r2SCAN+rVV10 gives the reaction B(CH3)3(g) → B(CH3)2* + CH3* (dissociative adsorption; B(CH3)2 goes to the Si rest atom and CH3 to the Si adatom) at an adatom and the nearest rest atom (bare Si and bare Si) on clean Si(111)-2×2 with adatoms (1.54 nm² cell) a bond distance of the new B-Si bond in the product state of 2.05 angstrom and a bond distance of the new C-Si bond in the product state of 1.88 angstrom.